Simulation summary

At the r2SCAN ΔSCF on r2SCAN+rVV10 geometries level, a surface Zr atom (bonded to 6 O, and to F of the adsorbate; 1.1 Å below the adsorbate-free surface's top heavy atom) beside intact adsorbed CHF3 on clean (1̄11) face of ZrO₂ in the monoclinic phase (surface coverage 0.75 nm⁻²) (remark: its lab check passed, but had no case like this; less sure for a transition metal in a compound) shows a core-level Zr 3d5/2 binding-energy shift (relative to the substrate's own line) of 0.21 eV, an initial-state part of the Zr 3d5/2 shift (relative to the substrate's own line) of 0.15 eV and a final-state (screening) part of the Zr 3d5/2 shift (relative to the substrate's own line) of 0.06 eV.